Calculated properties

Crystal, Symmetry, Case, Functional, Remark, Result, experimental value
Ti3Al, P63/mmc, "Mo substituting for Ti, 1 in 18", PBEsol, -, substitution energy 0.19 eV, -
CrF6MgRb, "P312, #149", -, r2SCAN, -, largest spin moment on one atom 2.556 μB, -
Ca2Ir3AuGe4, P-4m2, "neutral Ge vacancy (site 2 of 3), 40-atom cell, from the pure elements", r2SCAN, -, formation energy 1.81 eV, -
AsMnSe4, "C2/m, #12", "free-standing 2D crystal, 1 layer", rVV10, -, cleavage energy 0.44 J/m2, -
(001)-oriented B1 gallium phosphide surface, -, 5.1 Å film, PBEsol+D3(BJ), -, work function 5.27 eV, GaP (F-43m): work function 4.8 eV
CrCs2F6, "Fm-3m, #225", -, r2SCAN, -, net magnetic moment 0.22 μB/atom, -
FeNi4Pd2Pt, "Pmmm, #47", -, PBEsol, -, lattice constant a 3.572 Å; lattice constant b 3.710 Å; lattice constant c 7.408 Å, -
AgCaPt4, "F-43m, #216", "substitutional Cd impurity at the Ag site (Cd_Ag), 1 in 8", PBEsol, doubtful, density of states within about 0.4 eV of the Fermi level 0.537 states/eV per atom, -